DFT results

r²SCAN run on Ag-Al-Sn compound Ag₆AlSn [P4/mmm, #123] finished: ratio of absorption cross-section to particle volume for a small sphere suspended in water at wavelengths of 400 to 700 nm = 23 μm²/μm³, ratio of absorption cross-section to particle volume for a small sphere suspended in water at wavelengths of 700 to 1350 nm = 1.7 μm²/μm³
r²SCAN run on Ni-Pt-Cu-Al compound NiPtCuAl [F4̄3m, #216] finished: aluminum 3p occupation number per atom = 2.5, mean energy of the filled aluminum 3p states measured from the Fermi level = -4.50 eV
r²SCAN run on Na₂CdOsO₆ (sodium cadmium osmium oxide) [P2₁/c, #14] finished: average volume per atom = 12 Å³ per atom
r2SCAN+rVV10 run on BaAuAs₂ (barium gold arsenide) [Cmcm, #63] finished: heat of formation = -0.8 eV per atom
r2SCAN+rVV10 run on Cs₃Y₃PuS₈ (cesium yttrium plutonium sulfide) [R3̄m, #166] finished: electron DOS effective mass = 6.2 m_e, 300 K effective density of conduction-band states NC = 3.9e+20 cm^-3, separation between the lowest conduction band and the next one of the same spin = 0.09 eV, energy separation to the opposite-spin conduction band minimum = 1.14 eV, mh* = 2.1 m_e, valence-band density-of-states effective mass = 2.0 m_e
r²SCAN run on Mg-Rh-Bi compound Mg₂RhBi [P4/mmm, #123] finished: free-carrier plasma energy without interband screening = 7.24 eV, lowest of the three principal unscreened plasma energies = 5.77 eV, lowest plasmon frequency = 12.63 eV, −ε1/ε2 at 633 nm = 1.1, fraction of incident sunlight absorbed by an opaque specimen = 25 %, fraction of daylight transmitted by a 10-nm-thick film = 33 %
r²SCAN run on La-Ni-Al compound LaNi₃Al₂ [P6/mmm, #191] finished: ε′(633 nm) = -3.7, imaginary dielectric function ε2(633 nm) = 12
r²SCAN run on Ba₂YbTaO₆ (barium ytterbium tantalum oxide) [Fm3̄m, #225] finished: effective density of states in the valence band at 300 K = 1.8e+20 cm^-3, energy offset ΔE to the next same-spin valence band = 0.00 eV, absolute energy difference between the majority- and minority-spin VBMs = 0.44 eV
r2SCAN+SOC run on MgCO3 [Pnma] finished: r2SCAN-calculated gap including spin-orbit effects = 5.40 eV
r²SCAN run on Pd3Au [I4/mmm] finished: Bader partial charge averaged over Pd sites = 0.05 e, Bader partial charge averaged over Au sites = -0.16 e
r2SCAN+rVV10 run on C₈H₃₄Al₂N₆O₁₆P₄ [P1̄, #2] finished: electron DOS effective mass = 1.4 m_e, 300 K effective density of conduction-band states NC = 4.1e+19 cm^-3, energy separation to the next conduction band = 0.80 eV, mh* = 18 m_e, valence-band density-of-states effective mass = 9.8 m_e, effective density of states in the valence band at 300 K = 7.7e+20 cm^-3
r2SCAN+U run on CsFeBP₂O₉H [P2₁/c, #14] finished: elastic modulus c11 = 92.9 GPa, elastic modulus c12 = 24.5 GPa, elastic modulus c13 = 41.7 GPa, elastic modulus c22 = 63.4 GPa, elastic modulus c23 = 35.6 GPa, elastic modulus c33 = 130 GPa